crystal, symmetry, theory, G-modulus [GPa], Young's modulus E [GPa]
rhombohedral FeCo3Ni3, "R3, no. 146", r2SCAN meta-GGA, 95, 247
monoclinic ScIn3N4, "Cm, no. 8", r2SCAN meta-GGA, 52, 140
trigonal PtTe2, "P-3m1, no. 164", r2SCAN meta-GGA, 26, 64
triclinic Cr5(PO4)4, "P-1, no. 2", r²SCAN+U+rVV10, 48, 122
hexagonal TaRhGa, "P63/mmc, no. 194", r2SCAN meta-GGA, 56, 155
orthorhombic CaPtGa, "Pnma, no. 62", r2SCAN meta-GGA, 25, 70
monoclinic AgGa15Ge4Sb8Te4, "Cm, no. 8", r²SCAN+rVV10, 26, 66
tetragonal MgAuZn2, "I4/mmm, no. 139", r2SCAN meta-GGA, 40, 105
Bi8ReAs7S24, P1, r²SCAN+rVV10, 18, 44
LuGa8V7O24, P-3m1, r²SCAN+U, 84, 222
hexagonal LaPdAs, "P63/mmc, no. 194", r2SCAN meta-GGA, 42, 110
kyawthuite (BiSbO4), -, r2SCAN meta-GGA, 64, 159